DFT results

crystal & symmetry & system & functional & result \\
\hline
GaAl$_4$Sb$_5$ & Imm2 & uniaxial strain ∥ [010]: +2% & PBEsol & longest Al bond length in the first coordination shell 2.688 Å; strain averaged over the two transverse directions -0.523 % \\
AlB2N3 & Amm2 & at 1 GPa & rev-vdW-DF2 & longest Al bond length in the first coordination shell 1.809 Å; volumetric strain -2.529 % \\